Simulation summary

When N on C's site next to S on C's site in C (Fd-3m) (in its lowest form at each charge) is calculated with DD-r2SCAN, the double donor level (2+/1+) above Ev is 0.80 eV, the pressure coefficient of the energy separation from the VBM up to the (+2/+1) level is 3 meV/GPa and the pressure coefficient of EC − ε(+2/+1) is 2 meV/GPa.